Relaxed structures from a DFT study of the etch step (*O)SiF3 + COF2(g) → *OCOF + SiF4(g) (COF2 breaking the last Si-O back bond; once the site has reacted with 2 HF) on amorphous SiO2 with 4.1 F per nm²

They can include metastable forms, forms that only their symmetry keeps from distorting, and reference structures, such as a clean host or a free molecule. Many lattices were held, and may come from another functional. Learned potentials proposed many of the starting structures, and made any amorphous part.

A slab (1 C, 10 F, 8 H, 55 O and 29 Si atoms), relaxed in r2SCAN+rVV10 with the first 34 atoms held:
103
Lattice="12.0481 0 0 -0.1842 12.0409 0 0 0 25" pbc="T T F"
H 6.495 8.504 6
H 1.397 2.37 6.221
H 5.891 4.253 6.189
H 11.44 11.547 6.235
O 0.269 11.591 6.618
O 0.771 2.226 6.933
O 8.161 3.645 7.092
H 10.633 4.226 7.212
Si 6.606 3.958 7.436
Si 6.571 8.685 7.449
Si 0.771 0.764 7.654
O 7.192 10.182 7.744
H 2.94 4.14 7.884
Si 9.444 3.98 8.027
O 5.941 2.668 8.148
O 7.549 7.546 8.092
O 5.076 8.57 8.086
O 2.237 0.405 8.21
O 6.488 5.182 8.481
O 9.145 0.083 8.704
O 11.695 0.874 8.784
O 9.067 5.368 8.81
O 3.884 10.753 8.875
O 9.703 2.679 8.951
Si 7.654 6.183 8.968
Si 7.948 10.878 9.001
Si 3.326 0.06 9.347
Si 10.2 1.178 9.301
Si 4.285 9.267 9.312
O 8.806 9.659 9.647
O 2.968 8.441 9.835
O 6.863 11.426 10.101
O 5.329 9.28 10.562
O 2.308 11.819 10.685
Si 2.943 4.273 9.351
O 2.974 5.87 9.501
Si 5.338 2.518 9.639
O 4.482 1.147 9.657
O 4.31 3.701 10.007
O 1.705 3.587 10.175
O 7.348 6.482 10.524
O 6.591 2.665 10.65
Si 2.868 7.026 10.597
O 10.255 1.044 10.905
Si 9.273 9.532 11.199
O 1.455 6.799 11.361
O 10.825 9.896 11.386
O 4.166 7.045 11.579
Si 1.271 3.257 11.717
Si 7.152 11.541 11.709
O 11.706 3.088 11.776
O 9.009 8.052 11.773
O 9.031 3.147 11.882
Si 4.996 8.412 11.93
Si 10.369 2.21 12.032
Si 7.52 2.551 11.967
Si 7.696 7.127 11.957
Si 2.047 0.281 12.146
O 8.397 10.583 12.055
O 7.736 0.977 12.189
O 2.018 1.904 12.228
O 0.349 11.803 12.313
O 6.436 7.982 12.524
O 1.692 4.526 12.662
Si 11.642 10.426 12.671
O 5.962 11.151 12.738
Si 1.233 6.079 12.8
O 4.033 9.248 12.917
O 8.052 5.972 13.02
O 0.618 9.241 13.062
O 6.767 3.244 13.215
O 2.773 11.599 13.269
O 11.748 6.124 13.365
O 10.423 1.496 13.473
F 4.517 2.051 13.769
F 4.645 4.58 13.817
O 2.03 7.061 13.842
O 10.66 10.864 13.893
Si 3.436 10.307 13.991
Si 5.449 3.267 14.118
Si 1.295 8.45 14.315
Si 6.093 11.197 14.376
Si 10.662 0.309 14.528
Si 8.555 5.725 14.518
F 9.11 4.258 14.646
F 7.128 10.081 14.803
Si 11.333 6.587 14.879
O 9.732 6.745 14.947
O 2.371 9.488 14.921
O 4.629 10.834 14.941
O 6.746 0.575 14.975
H 7.717 0.685 15.07
F 11.983 0.63 15.334
O 0.066 7.961 15.272
O 9.375 0.353 15.508
F 7.347 5.875 15.506
F 5.8 3.265 15.64
F 11.772 5.466 15.895
H 9.072 11.774 16.242
O 7.614 11.413 17.613
C 7.067 0.288 17.762
F 7.415 1.551 17.76
F 5.783 0.207 17.988

A slab (1 C, 10 F, 8 H, 55 O and 29 Si atoms), relaxed in r2SCAN+rVV10 with the first 34 atoms held:
103
Lattice="12.0481 0 0 -0.1842 12.0409 0 0 0 25" pbc="T T F"
H 6.495 8.504 6
H 1.397 2.37 6.221
H 5.891 4.253 6.189
H 11.44 11.547 6.235
O 0.269 11.591 6.618
O 0.771 2.226 6.933
O 8.161 3.645 7.092
H 10.633 4.226 7.212
Si 6.606 3.958 7.436
Si 6.571 8.685 7.449
Si 0.771 0.764 7.654
O 7.192 10.182 7.744
H 2.94 4.14 7.884
Si 9.444 3.98 8.027
O 5.941 2.668 8.148
O 7.549 7.546 8.092
O 5.076 8.57 8.086
O 2.237 0.405 8.21
O 6.488 5.182 8.481
O 9.145 0.083 8.704
O 11.695 0.874 8.784
O 9.067 5.368 8.81
O 3.884 10.753 8.875
O 9.703 2.679 8.951
Si 7.654 6.183 8.968
Si 7.948 10.878 9.001
Si 3.326 0.06 9.347
Si 10.2 1.178 9.301
Si 4.285 9.267 9.312
O 8.806 9.659 9.647
O 2.968 8.441 9.835
O 6.863 11.426 10.101
O 5.329 9.28 10.562
O 2.308 11.819 10.685
Si 2.93 4.279 9.348
O 2.944 5.875 9.496
Si 5.327 2.527 9.635
O 4.48 1.151 9.66
O 4.301 3.711 9.998
O 1.695 3.592 10.172
O 7.359 6.469 10.526
O 6.58 2.692 10.65
Si 2.856 7.029 10.596
O 10.243 1.057 10.907
Si 9.296 9.53 11.192
O 1.448 6.82 11.373
O 10.849 9.882 11.39
O 4.159 7.033 11.571
Si 1.258 3.276 11.716
Si 7.152 11.492 11.72
O 11.687 3.12 11.757
O 9.006 8.057 11.77
O 8.99 3.119 11.913
Si 4.982 8.406 11.922
Si 10.366 2.224 12.035
Si 7.49 2.507 11.958
Si 7.693 7.13 11.954
O 8.459 10.612 12.043
Si 2.057 0.294 12.146
O 7.648 0.944 12.211
O 2.005 1.92 12.227
O 0.369 11.792 12.318
O 6.422 7.967 12.497
O 1.68 4.548 12.657
Si 11.653 10.421 12.681
Si 1.24 6.105 12.817
O 6.031 10.973 12.762
O 3.991 9.244 12.883
O 8.051 5.992 13.038
O 0.624 9.232 13.065
O 6.579 3.162 13.186
O 2.827 11.65 13.26
O 11.774 6.177 13.414
O 10.469 1.511 13.466
O 2.062 7.086 13.848
O 10.684 10.885 13.91
Si 3.454 10.328 13.971
Si 1.326 8.482 14.328
F 9.6 4.42 14.362
Si 6.189 10.832 14.401
Si 10.816 0.349 14.524
C 6.816 2.975 14.478
Si 8.737 5.736 14.457
F 6.939 9.478 14.718
F 4.889 6.65 14.755
Si 11.359 6.666 14.922
O 9.759 6.891 14.933
O 2.376 9.547 14.91
O 4.668 10.764 14.928
O 7.817 2.611 15.003
O 7.099 0.012 15.103
F 0.191 0.675 15.131
F 5.72 3.292 15.157
H 8.054 0.003 15.302
O 0.122 8.015 15.316
F 3.175 4.841 15.358
F 7.615 5.533 15.533
O 9.695 0.374 15.699
Si 4.034 6.025 15.907
H 9.412 1.261 15.965
F 11.744 5.55 15.963
F 3.097 7.118 16.521
F 4.982 5.504 17.029

A slab (1 C, 10 F, 8 H, 55 O and 29 Si atoms), relaxed in r2SCAN+rVV10 with the first 34 atoms held:
103
Lattice="12.0481 0 0 -0.1842 12.0409 0 0 0 25" pbc="T T F"
H 6.495 8.504 6
H 1.397 2.37 6.221
H 5.891 4.253 6.189
H 11.44 11.547 6.235
O 0.269 11.591 6.618
O 0.771 2.226 6.933
O 8.161 3.645 7.092
H 10.633 4.226 7.212
Si 6.606 3.958 7.436
Si 6.571 8.685 7.449
Si 0.771 0.764 7.654
O 7.192 10.182 7.744
H 2.94 4.14 7.884
Si 9.444 3.98 8.027
O 5.941 2.668 8.148
O 7.549 7.546 8.092
O 5.076 8.57 8.086
O 2.237 0.405 8.21
O 6.488 5.182 8.481
O 9.145 0.083 8.704
O 11.695 0.874 8.784
O 9.067 5.368 8.81
O 3.884 10.753 8.875
O 9.703 2.679 8.951
Si 7.654 6.183 8.968
Si 7.948 10.878 9.001
Si 3.326 0.06 9.347
Si 10.2 1.178 9.301
Si 4.285 9.267 9.312
O 8.806 9.659 9.647
O 2.968 8.441 9.835
O 6.863 11.426 10.101
O 5.329 9.28 10.562
O 2.308 11.819 10.685
Si 2.941 4.273 9.351
O 2.973 5.869 9.503
Si 5.335 2.517 9.637
O 4.484 1.145 9.655
O 4.307 3.699 10.006
O 1.702 3.583 10.168
O 7.346 6.481 10.524
O 6.587 2.669 10.649
Si 2.87 7.027 10.597
O 10.254 1.04 10.905
Si 9.272 9.53 11.199
O 1.454 6.806 11.358
O 10.825 9.886 11.386
O 4.167 7.048 11.579
Si 1.26 3.256 11.708
Si 7.154 11.545 11.711
O 11.695 3.092 11.765
O 9.004 8.052 11.776
O 9.034 3.155 11.87
Si 4.994 8.416 11.932
Si 10.364 2.211 12.026
Si 7.526 2.558 11.959
Si 7.693 7.125 11.958
Si 2.041 0.276 12.144
O 8.398 10.584 12.056
O 7.746 0.984 12.179
O 1.992 1.899 12.224
O 0.344 11.794 12.31
O 6.435 7.984 12.528
O 1.671 4.526 12.65
Si 11.646 10.415 12.669
O 5.97 11.162 12.749
Si 1.224 6.08 12.791
O 4.03 9.25 12.919
O 8.049 5.971 13.021
O 0.616 9.228 13.067
O 6.784 3.262 13.213
F 4.552 1.954 13.325
F 4.517 4.49 13.345
O 11.735 6.134 13.346
O 2.761 11.587 13.263
O 10.411 1.503 13.472
Si 5.311 3.231 13.842
O 2.024 7.048 13.843
O 10.667 10.854 13.894
Si 3.429 10.307 13.998
Si 1.294 8.439 14.32
Si 6.056 11.303 14.385
Si 10.61 0.297 14.514
Si 8.554 5.704 14.516
F 9.116 4.239 14.633
O 6.613 0.732 14.913
Si 11.332 6.572 14.871
O 2.37 9.476 14.925
F 7.171 10.288 14.899
O 4.627 10.83 14.94
O 9.73 6.723 14.954
H 7.55 0.875 15.135
F 2.237 2.908 15.101
O 0.063 7.944 15.276
F 11.886 0.672 15.374
F 5.326 3.284 15.401
O 9.296 0.232 15.463
F 7.347 5.844 15.506
H 8.833 11.385 15.719
F 11.783 5.43 15.86
O 2.836 0.986 16.044
C 2.297 2.028 16.087
F 1.656 2.538 17.112

A slab (1 C, 10 F, 8 H, 55 O and 29 Si atoms), relaxed in r2SCAN+rVV10 with the first 34 atoms held:
103
Lattice="12.0481 0 0 -0.1842 12.0409 0 0 0 25" pbc="T T F"
H 6.495 8.504 6
H 1.397 2.37 6.221
H 5.891 4.253 6.189
H 11.44 11.547 6.235
O 0.269 11.591 6.618
O 0.771 2.226 6.933
O 8.161 3.645 7.092
H 10.633 4.226 7.212
Si 6.606 3.958 7.436
Si 6.571 8.685 7.449
Si 0.771 0.764 7.654
O 7.192 10.182 7.744
H 2.94 4.14 7.884
Si 9.444 3.98 8.027
O 5.941 2.668 8.148
O 7.549 7.546 8.092
O 5.076 8.57 8.086
O 2.237 0.405 8.21
O 6.488 5.182 8.481
O 9.145 0.083 8.704
O 11.695 0.874 8.784
O 9.067 5.368 8.81
O 3.884 10.753 8.875
O 9.703 2.679 8.951
Si 7.654 6.183 8.968
Si 7.948 10.878 9.001
Si 3.326 0.06 9.347
Si 10.2 1.178 9.301
Si 4.285 9.267 9.312
O 8.806 9.659 9.647
O 2.968 8.441 9.835
O 6.863 11.426 10.101
O 5.329 9.28 10.562
O 2.308 11.819 10.685
Si 2.942 4.275 9.349
O 2.965 5.872 9.499
Si 5.335 2.521 9.638
O 4.48 1.15 9.658
O 4.311 3.707 10.005
O 1.709 3.583 10.172
O 7.346 6.479 10.523
Si 2.864 7.027 10.596
O 6.584 2.676 10.654
O 10.261 1.046 10.905
Si 9.27 9.531 11.201
O 1.451 6.803 11.362
O 10.819 9.897 11.404
O 4.163 7.042 11.578
Si 1.278 3.259 11.716
Si 7.147 11.534 11.712
O 11.711 3.098 11.767
O 9.005 8.049 11.771
O 9.032 3.148 11.859
Si 4.992 8.411 11.929
Si 10.375 2.22 12.024
Si 7.526 2.546 11.958
Si 7.692 7.124 11.956
Si 2.044 0.279 12.146
O 8.396 10.581 12.057
O 7.728 0.975 12.177
O 2.023 1.905 12.232
O 0.345 11.804 12.311
O 6.429 7.972 12.521
O 1.705 4.53 12.656
Si 11.626 10.44 12.69
O 5.967 11.124 12.74
Si 1.239 6.081 12.802
O 4.027 9.244 12.918
O 8.046 5.967 13.018
O 0.591 9.249 13.094
O 6.79 3.24 13.222
O 2.765 11.595 13.269
O 11.758 6.112 13.377
O 10.429 1.523 13.471
F 4.633 1.911 13.841
O 2.032 7.068 13.84
O 10.649 10.906 13.909
F 4.632 4.446 13.981
Si 3.435 10.308 13.993
Si 5.514 3.166 14.176
Si 1.292 8.451 14.327
Si 6.121 11.097 14.381
Si 10.732 0.357 14.542
F 9.255 4.228 14.514
Si 8.611 5.665 14.48
F 7.043 9.87 14.758
Si 11.343 6.571 14.892
O 9.739 6.723 14.946
O 2.372 9.488 14.927
O 4.63 10.837 14.937
O 6.925 0.401 14.995
H 7.882 0.358 15.212
F 0.069 0.705 15.223
O 0.077 7.94 15.292
F 7.425 5.667 15.51
O 9.56 0.334 15.661
F 5.941 3.121 15.685
F 11.77 5.445 15.909
H 9.465 1.123 16.227
O 8.768 2.605 17.055
C 7.749 2.707 17.648
F 6.952 1.724 17.97
F 7.262 3.822 18.115

A slab (1 C, 10 F, 8 H, 55 O and 29 Si atoms), relaxed in r2SCAN+rVV10 with the first 34 atoms held:
103
Lattice="12.0481 0 0 -0.1842 12.0409 0 0 0 25" pbc="T T F"
H 6.495 8.504 6
H 1.397 2.37 6.221
H 5.891 4.253 6.189
H 11.44 11.547 6.235
O 0.269 11.591 6.618
O 0.771 2.226 6.933
O 8.161 3.645 7.092
H 10.633 4.226 7.212
Si 6.606 3.958 7.436
Si 6.571 8.685 7.449
Si 0.771 0.764 7.654
O 7.192 10.182 7.744
H 2.94 4.14 7.884
Si 9.444 3.98 8.027
O 5.941 2.668 8.148
O 7.549 7.546 8.092
O 5.076 8.57 8.086
O 2.237 0.405 8.21
O 6.488 5.182 8.481
O 9.145 0.083 8.704
O 11.695 0.874 8.784
O 9.067 5.368 8.81
O 3.884 10.753 8.875
O 9.703 2.679 8.951
Si 7.654 6.183 8.968
Si 7.948 10.878 9.001
Si 3.326 0.06 9.347
Si 10.2 1.178 9.301
Si 4.285 9.267 9.312
O 8.806 9.659 9.647
O 2.968 8.441 9.835
O 6.863 11.426 10.101
O 5.329 9.28 10.562
O 2.308 11.819 10.685
Si 2.938 4.273 9.353
O 2.974 5.869 9.504
Si 5.336 2.518 9.637
O 4.484 1.146 9.658
O 4.304 3.697 10.009
O 1.697 3.59 10.178
O 7.35 6.485 10.523
O 6.595 2.67 10.639
Si 2.87 7.026 10.599
O 10.255 1.043 10.905
Si 9.281 9.535 11.196
O 1.459 6.798 11.365
O 10.837 9.892 11.37
O 4.17 7.047 11.58
Si 1.268 3.257 11.722
Si 7.158 11.544 11.71
O 11.704 3.076 11.795
O 9.014 8.058 11.771
O 9.031 3.15 11.887
Si 5.001 8.413 11.931
Si 10.362 2.203 12.04
Si 7.517 2.557 11.959
Si 7.704 7.129 11.955
Si 2.049 0.283 12.145
O 8.408 10.59 12.053
O 7.737 0.984 12.177
O 2.023 1.906 12.226
O 0.352 11.802 12.314
O 6.443 7.986 12.525
O 1.69 4.525 12.664
Si 11.659 10.414 12.655
Si 1.234 6.079 12.804
O 5.977 11.157 12.754
O 4.042 9.252 12.919
O 8.071 5.977 13.015
O 0.64 9.234 13.044
O 6.751 3.256 13.193
O 2.78 11.604 13.265
O 11.747 6.129 13.365
O 10.39 1.479 13.479
F 4.668 4.666 13.75
F 4.467 2.148 13.826
O 2.034 7.056 13.846
O 10.674 10.832 13.879
Si 3.441 10.311 13.99
Si 5.442 3.347 14.1
Si 1.302 8.45 14.311
Si 6.074 11.283 14.39
Si 10.625 0.271 14.514
Si 8.529 5.765 14.536
F 9.011 4.277 14.707
O 6.669 0.697 14.931
Si 11.334 6.591 14.881
O 2.375 9.491 14.918
F 7.157 10.231 14.894
O 4.627 10.85 14.941
O 9.734 6.754 14.953
H 7.612 0.805 15.157
O 0.065 7.971 15.262
F 11.91 0.639 15.352
O 9.322 0.188 15.479
F 7.291 6.007 15.465
F 5.821 3.417 15.618
H 8.9 11.343 15.779
F 11.781 5.472 15.893
F 8.292 2.488 16.974
C 7.921 3.544 17.67
O 8.462 4.587 17.681
F 6.856 3.213 18.364

A slab (1 C, 10 F, 8 H, 55 O and 29 Si atoms), relaxed in r2SCAN+rVV10 with the first 34 atoms held:
103
Lattice="12.0481 0 0 -0.1842 12.0409 0 0 0 25" pbc="T T F"
H 6.495 8.504 6
H 1.397 2.37 6.221
H 5.891 4.253 6.189
H 11.44 11.547 6.235
O 0.269 11.591 6.618
O 0.771 2.226 6.933
O 8.161 3.645 7.092
H 10.633 4.226 7.212
Si 6.606 3.958 7.436
Si 6.571 8.685 7.449
Si 0.771 0.764 7.654
O 7.192 10.182 7.744
H 2.94 4.14 7.884
Si 9.444 3.98 8.027
O 5.941 2.668 8.148
O 7.549 7.546 8.092
O 5.076 8.57 8.086
O 2.237 0.405 8.21
O 6.488 5.182 8.481
O 9.145 0.083 8.704
O 11.695 0.874 8.784
O 9.067 5.368 8.81
O 3.884 10.753 8.875
O 9.703 2.679 8.951
Si 7.654 6.183 8.968
Si 7.948 10.878 9.001
Si 3.326 0.06 9.347
Si 10.2 1.178 9.301
Si 4.285 9.267 9.312
O 8.806 9.659 9.647
O 2.968 8.441 9.835
O 6.863 11.426 10.101
O 5.329 9.28 10.562
O 2.308 11.819 10.685
Si 2.943 4.276 9.349
O 2.967 5.872 9.499
Si 5.335 2.521 9.638
O 4.481 1.15 9.658
O 4.311 3.707 10.005
O 1.709 3.586 10.172
O 7.347 6.478 10.523
Si 2.864 7.027 10.596
O 6.583 2.676 10.655
O 10.262 1.046 10.905
Si 9.269 9.531 11.202
O 1.45 6.805 11.36
O 10.816 9.902 11.406
O 4.162 7.043 11.579
Si 1.277 3.261 11.715
Si 7.147 11.535 11.711
O 11.711 3.099 11.766
O 9.006 8.048 11.771
O 9.032 3.15 11.857
Si 4.992 8.411 11.929
Si 10.375 2.221 12.023
Si 7.528 2.546 11.958
Si 7.694 7.123 11.957
Si 2.043 0.282 12.145
O 8.391 10.577 12.058
O 7.734 0.974 12.173
O 2.024 1.908 12.23
O 0.343 11.81 12.311
O 6.43 7.972 12.521
O 1.701 4.533 12.657
Si 11.623 10.447 12.692
O 5.962 11.131 12.736
Si 1.235 6.084 12.8
O 4.028 9.245 12.918
O 8.047 5.966 13.019
O 0.59 9.256 13.093
O 6.794 3.236 13.225
O 2.763 11.596 13.268
O 11.753 6.119 13.372
O 10.425 1.527 13.471
F 4.619 1.917 13.8
O 2.028 7.072 13.837
F 4.624 4.452 13.919
O 10.647 10.913 13.911
Si 3.434 10.31 13.992
Si 5.496 3.172 14.148
Si 1.289 8.455 14.325
Si 6.115 11.108 14.377
Si 10.721 0.363 14.546
F 9.252 4.227 14.522
Si 8.608 5.664 14.484
F 7.046 9.889 14.76
Si 11.341 6.575 14.889
O 9.736 6.723 14.948
O 2.371 9.49 14.926
O 4.627 10.842 14.936
O 6.911 0.42 14.982
H 7.868 0.382 15.199
F 0.05 0.715 15.241
O 0.071 7.947 15.289
F 7.418 5.669 15.508
O 9.54 0.335 15.655
F 5.883 3.135 15.668
F 11.775 5.451 15.903
H 9.442 1.109 16.24
O 8.635 2.525 17.131
C 7.592 2.495 17.689
F 6.852 1.434 17.87
F 7.013 3.518 18.255

A slab (1 C, 6 F, 8 H, 55 O and 28 Si atoms), relaxed in r2SCAN+rVV10 with the first 34 atoms held:
98
Lattice="12.0481 0 0 -0.1842 12.0409 0 0 0 25" pbc="T T F"
H 6.495 8.504 6
H 1.397 2.37 6.221
H 5.891 4.253 6.189
H 11.44 11.547 6.235
O 0.269 11.591 6.618
O 0.771 2.226 6.933
O 8.161 3.645 7.092
H 10.633 4.226 7.212
Si 6.606 3.958 7.436
Si 6.571 8.685 7.449
Si 0.771 0.764 7.654
O 7.192 10.182 7.744
H 2.94 4.14 7.884
Si 9.444 3.98 8.027
O 5.941 2.668 8.148
O 7.549 7.546 8.092
O 5.076 8.57 8.086
O 2.237 0.405 8.21
O 6.488 5.182 8.481
O 9.145 0.083 8.704
O 11.695 0.874 8.784
O 9.067 5.368 8.81
O 3.884 10.753 8.875
O 9.703 2.679 8.951
Si 7.654 6.183 8.968
Si 7.948 10.878 9.001
Si 3.326 0.06 9.347
Si 10.2 1.178 9.301
Si 4.285 9.267 9.312
O 8.806 9.659 9.647
O 2.968 8.441 9.835
O 6.863 11.426 10.101
O 5.329 9.28 10.562
O 2.308 11.819 10.685
Si 2.948 4.269 9.354
O 2.98 5.867 9.504
O 4.488 1.144 9.647
Si 5.34 2.514 9.638
O 4.318 3.701 10.01
O 1.708 3.584 10.177
O 7.346 6.481 10.525
O 6.647 2.69 10.585
Si 2.87 7.026 10.595
O 10.254 1.056 10.907
Si 9.275 9.524 11.197
O 1.456 6.801 11.357
O 10.83 9.878 11.375
O 4.167 7.046 11.583
Si 1.269 3.258 11.72
Si 7.15 11.53 11.712
O 11.699 3.104 11.785
O 9.004 8.047 11.777
Si 7.534 2.534 11.91
O 9.03 3.153 11.91
Si 4.993 8.418 11.931
Si 10.374 2.212 12.043
Si 7.689 7.124 11.96
Si 2.046 0.282 12.146
O 8.404 10.581 12.053
O 7.739 0.973 12.172
O 1.987 1.9 12.237
O 0.348 11.792 12.301
O 6.433 7.989 12.527
O 1.702 4.529 12.658
Si 11.653 10.411 12.655
O 4.853 2.049 12.824
Si 1.231 6.079 12.793
O 5.981 11.136 12.76
O 4.026 9.252 12.915
O 8.025 5.969 13.03
O 0.632 9.229 13.048
O 6.73 3.255 13.181
O 11.743 6.122 13.347
O 2.759 11.597 13.275
C 5.497 2.844 13.44
O 10.417 1.489 13.48
O 2.029 7.051 13.841
O 10.669 10.838 13.88
Si 3.428 10.308 13.992
Si 1.295 8.443 14.31
Si 6.061 11.288 14.394
Si 10.622 0.276 14.517
F 5.039 3.472 14.505
Si 8.524 5.728 14.533
F 9.048 4.251 14.673
O 6.63 0.712 14.927
Si 11.327 6.579 14.862
O 9.726 6.734 14.931
O 2.369 9.479 14.922
F 7.152 10.252 14.916
O 4.617 10.841 14.942
H 7.571 0.842 15.145
O 0.057 7.956 15.256
F 11.894 0.631 15.379
O 9.302 0.209 15.461
F 7.342 5.929 15.539
H 8.858 11.364 15.743
F 11.772 5.457 15.873

A slab (1 C, 6 F, 8 H, 55 O and 28 Si atoms), relaxed in r2SCAN+rVV10 with the first 34 atoms held:
98
Lattice="12.0481 0 0 -0.1842 12.0409 0 0 0 25" pbc="T T F"
H 6.495 8.504 6
H 1.397 2.37 6.221
H 5.891 4.253 6.189
H 11.44 11.547 6.235
O 0.269 11.591 6.618
O 0.771 2.226 6.933
O 8.161 3.645 7.092
H 10.633 4.226 7.212
Si 6.606 3.958 7.436
Si 6.571 8.685 7.449
Si 0.771 0.764 7.654
O 7.192 10.182 7.744
H 2.94 4.14 7.884
Si 9.444 3.98 8.027
O 5.941 2.668 8.148
O 7.549 7.546 8.092
O 5.076 8.57 8.086
O 2.237 0.405 8.21
O 6.488 5.182 8.481
O 9.145 0.083 8.704
O 11.695 0.874 8.784
O 9.067 5.368 8.81
O 3.884 10.753 8.875
O 9.703 2.679 8.951
Si 7.654 6.183 8.968
Si 7.948 10.878 9.001
Si 3.326 0.06 9.347
Si 10.2 1.178 9.301
Si 4.285 9.267 9.312
O 8.806 9.659 9.647
O 2.968 8.441 9.835
O 6.863 11.426 10.101
O 5.329 9.28 10.562
O 2.308 11.819 10.685
Si 2.944 4.27 9.354
O 2.978 5.867 9.505
Si 5.338 2.516 9.635
O 4.487 1.144 9.657
O 4.314 3.699 10.011
O 1.707 3.581 10.178
O 7.348 6.48 10.525
O 6.629 2.68 10.602
Si 2.87 7.026 10.598
O 10.251 1.052 10.907
Si 9.279 9.528 11.197
O 1.458 6.8 11.361
O 10.833 9.889 11.375
O 4.171 7.045 11.58
Si 1.276 3.257 11.725
Si 7.152 11.53 11.712
O 11.708 3.083 11.793
O 9.01 8.049 11.772
Si 7.529 2.536 11.924
O 9.031 3.149 11.915
Si 4.996 8.416 11.931
Si 10.373 2.204 12.047
Si 7.694 7.127 11.959
Si 2.05 0.282 12.147
O 8.405 10.582 12.054
O 7.734 0.974 12.175
O 2.02 1.903 12.235
O 0.353 11.799 12.313
O 6.439 7.995 12.523
O 1.702 4.529 12.657
Si 11.654 10.415 12.66
F 4.956 2.039 12.84
Si 1.236 6.08 12.801
O 5.977 11.142 12.757
O 4.028 9.252 12.912
O 8.034 5.978 13.032
O 0.635 9.234 13.046
O 6.742 3.286 13.176
O 2.782 11.607 13.269
O 11.75 6.122 13.359
O 10.41 1.483 13.484
C 5.496 3.073 13.559
O 2.036 7.059 13.84
O 10.669 10.838 13.883
Si 3.436 10.309 13.991
Si 1.3 8.448 14.309
O 4.877 3.655 14.372
Si 6.065 11.291 14.393
Si 10.617 0.273 14.526
Si 8.49 5.798 14.558
F 8.948 4.31 14.78
O 6.621 0.72 14.915
Si 11.325 6.592 14.869
O 9.728 6.772 14.924
O 2.37 9.49 14.918
F 7.163 10.261 14.909
O 4.625 10.836 14.942
H 7.557 0.861 15.145
O 0.064 7.964 15.258
F 11.889 0.632 15.385
O 9.298 0.206 15.467
F 7.303 6.119 15.524
H 8.847 11.362 15.745
F 11.748 5.472 15.89

A slab (1 C, 6 F, 8 H, 55 O and 28 Si atoms), relaxed in r2SCAN+rVV10 with the first 34 atoms held:
98
Lattice="12.0481 0 0 -0.1842 12.0409 0 0 0 25" pbc="T T F"
H 6.495 8.504 6
H 1.397 2.37 6.221
H 5.891 4.253 6.189
H 11.44 11.547 6.236
O 0.269 11.59 6.618
O 0.771 2.226 6.933
O 8.161 3.645 7.092
H 10.634 4.226 7.212
Si 6.606 3.958 7.436
Si 6.571 8.685 7.449
Si 0.771 0.764 7.654
O 7.192 10.182 7.744
H 2.94 4.14 7.884
Si 9.444 3.98 8.027
O 5.941 2.668 8.148
O 7.549 7.546 8.092
O 5.076 8.57 8.086
O 2.237 0.405 8.21
O 6.488 5.182 8.481
O 9.145 0.083 8.704
O 11.695 0.874 8.784
O 9.067 5.368 8.81
O 3.884 10.753 8.875
O 9.703 2.679 8.951
Si 7.654 6.183 8.968
Si 7.948 10.878 9
Si 3.326 0.06 9.346
Si 10.2 1.178 9.301
Si 4.285 9.267 9.312
O 8.806 9.659 9.647
O 2.968 8.441 9.835
O 6.863 11.426 10.101
O 5.329 9.28 10.562
O 2.308 11.819 10.685
Si 2.941 4.273 9.353
O 2.965 5.871 9.498
Si 5.335 2.52 9.634
O 4.483 1.148 9.66
O 4.313 3.706 10.004
O 1.711 3.585 10.189
O 6.613 2.669 10.615
O 7.372 6.43 10.55
Si 2.861 7.025 10.596
O 10.255 1.037 10.903
Si 9.285 9.525 11.196
O 1.45 6.799 11.363
O 10.841 9.875 11.386
O 4.165 7.039 11.574
Si 1.275 3.256 11.732
Si 7.158 11.529 11.712
O 11.712 3.067 11.788
O 9.004 8.043 11.757
Si 7.54 2.537 11.918
O 9.045 3.141 11.888
Si 4.98 8.416 11.919
Si 10.379 2.187 12.048
Si 7.684 7.132 11.968
O 8.411 10.58 12.051
Si 2.062 0.28 12.153
O 7.737 0.974 12.179
O 2.034 1.905 12.242
O 0.378 11.774 12.333
O 6.429 8.02 12.493
O 1.673 4.534 12.675
Si 11.664 10.395 12.676
Si 1.23 6.093 12.812
O 5.98 11.147 12.755
O 4.005 9.256 12.884
O 6.627 3.255 13.101
O 0.639 9.208 13.067
O 7.982 6.109 13.199
O 2.824 11.632 13.272
O 11.753 6.18 13.391
O 10.438 1.453 13.472
O 2.075 7.057 13.831
O 10.679 10.819 13.893
Si 3.459 10.314 13.983
Si 1.35 8.445 14.322
C 7.059 3.241 14.355
Si 6.095 11.252 14.395
Si 10.629 0.26 14.534
O 8.121 2.877 14.749
Si 8.296 6.552 14.728
O 9.759 7.206 14.824
Si 11.286 6.715 14.866
O 2.4 9.507 14.919
F 7.223 10.237 14.857
O 4.662 10.777 14.943
O 6.606 0.661 14.976
F 6.107 3.718 15.139
H 7.538 0.86 15.176
F 7.234 7.584 15.237
O 0.173 7.961 15.33
F 11.917 0.622 15.371
O 9.323 0.178 15.486
F 8.229 5.325 15.691
H 8.879 11.327 15.747
F 11.431 5.539 15.898
